Simulation summary

Within r²SCAN+rVV10, trigonal HfSeTe in P3m1, trigonal is found to have a formation energy of -1.3 eV per atom.